orthorhombic YAgHfS4 (space group No. 74), V(Y)^{0}, 28-atom host supercell, chemical potentials taken from the elemental phases; HSE06 (remark: doubtful: it includes the strain energy of another functional's geometry); ΔE_f 10.1 eV
Na2CaZn2O4 (space group C2/m), neutral O vacancy (next to 1 Zn), 27-atom cell, from the pure elements; PBEsol; ΔE_f 4.3 eV
monoclinic ordered Cd0.6Zn0.4S0.2Se0.8 (space group No. 8), Se(i)^{0}, 30-atom host supercell, chemical potentials taken from the elemental phases; HSE06 (remark: doubtful: it includes the strain energy of another functional's geometry); ΔE_f 1.9 eV
tetragonal Ba2SrNBi (space group No. 123), Li(i)^{0}, 30-atom host supercell, chemical potentials taken from the elemental phases; HSE06 (remark: doubtful: it includes the strain energy of another functional's geometry); ΔE_f 1.0 eV
Ti2Mo2S5Te3 (space group P3m1), neutral S vacancy (site 3 of 5), 36-atom cell, from the pure elements; PET-OMat-S (machine-learned potential) (remark: doubtful: it includes the strain energy of another functional's geometry); ΔE_f 1.1 eV
trigonal HfTaS2Te2 (space group No. 156), Hf(Ta)^{0}, 24-atom host supercell, chemical potentials taken from the elemental phases; LDA (remark: doubtful: it includes the strain energy of another functional's geometry); ΔE_f -1.8 eV
monoclinic Y6PAs5 (space group No. 12), V(As)^{0} (site 2 of 3), 36-atom host supercell, chemical potentials taken from the elemental phases; r2SCAN+D3(BJ)-ATM; ΔE_f 3.8 eV
monoclinic ZrRuSi (space group No. 9), Ru(Zr)^{0} (11-fold site), 36-atom host supercell, chemical potentials taken from the elemental phases; HSE06 (remark: doubtful: it includes the strain energy of another functional's geometry); ΔE_f 2.3 eV